Compound, Space group, Method, Bulk modulus K [GPa]
KBaBiO4, No. 107, r²SCAN, 83